Simulation summary

Zn incorporated on the B sublattice in cubic BN (boron nitride) (F-43m) (charge +1, spin 1, about C3v symmetry, nucleus: B with 4 N at 1.56 to 1.57 Å, 2.8 Å from the atom with the most spin, mean of 3 alike) was studied in HSE06 (remark: in a test radical the isotropic part was over 25% off the all-electron value), where its isotropic ¹¹B hyperfine coupling constant equals -2.00 MHz and its b(¹¹B) (A∥ = a + 2b) equals 0.26 MHz. Within DD-PBE0 on HSE06 geometries, B on Al's site next to a vacancy of N in wurtzite AlN (P63mc) (charge +2, spin 1/2, about Cs symmetry, nucleus: B with 3 N at 1.52 to 1.53 Å, part of the defect, 3.68 Å from the atom with the most spin) is found to have an isotropic ¹¹B hyperfine coupling constant of -0.40 MHz, a b(¹¹B) (A∥ = a + 2b) of 0.81 MHz, a ¹¹B quadrupolar coupling constant CQ of 3.68 MHz and an atomic spin population (Voronoi partitioning) of 0.038 electrons.